G0W0 with the Bethe-Salpeter equation (from r²SCAN) gives Ruddlesden-Popper distrontium titanate [I4/mmm] a lowest G₀W₀-BSE excitation energy at Q = 0 of 3.87 eV and a computed exciton binding energy Eb accounted for in the optical band gap of 0.43 eV.